DFT results

r²SCAN predicts that tetragonal Rh10NiPt (space group I4/mmm) has a formation energy of 0.00 eV/atom.
r2SCAN+rVV10 predicts that ZrPdP (space group P-62m) has a formation energy of -1.17 eV/atom.
N12 predicts that Be2Si2P3Bi (space group C2) has a formation energy of -0.10 eV/atom.
r2SCAN+D3(BJ) gives trigonal Hf2TiSe3Te3 (space group P3m1) a formation energy of -1.21 eV/atom.
r2SCAN+SOC predicts that orthorhombic Cs2GeP2 (space group Ibam) has a formation energy of -0.52 eV/atom.
MACE-MPA-0 (machine-learned potential) predicts that tetragonal Zn2SnSiN4 (space group I-4) has a formation energy of -0.40 eV/atom.
N12 predicts that Ti2TaAl3 (space group Cmmm) has a formation energy of -0.35 eV/atom.
vdW-DF-cx gives Nb3Rh (space group Fm-3m) a formation energy of -0.20 eV/atom.
MACE-MPA-0 (machine-learned potential) gives Sc4SnO8 (space group C2/m) a formation energy of -3.18 eV/atom.
PBEsol gives orthorhombic ordered Mg0.75Zn0.25O (space group Cmmm) a formation energy of -2.43 eV/atom.
PBEsol+D3(BJ) predicts that tetragonal rubidium tetrachlorozincate (space group I4/mmm) has a formation energy of -1.76 eV/atom.
r²SCAN gives rhombohedral molybdenum sesquioxide (space group R-3c) a formation energy of -1.87 eV/atom.